Crystal	System	Functional	Remark	(0/-) level's depth below the conduction band minimum [eV]	(-/2-) level's depth below the conduction band minimum [eV]	(0/-) level relative to the valence band maximum [eV]	(-/2-) level relative to the valence band maximum [eV]
O_i in low-density a-InGaZnO$_4$ (ρ = 5.53 g/cm³)	at a site where it rests at charge 0 as a peroxide ion, with O bonded to In at 2.29 Å, In at 2.29 Å, and O bonded to In at 2.12 Å, In at 2.22 Å, In at 2.31 Å	DD-PBE0	a learned potential made the glass; not checked against measurements, and a related check on crystals missed; a single hole may be bound too weakly; one site in one model	1.51	1.87	1.98	1.61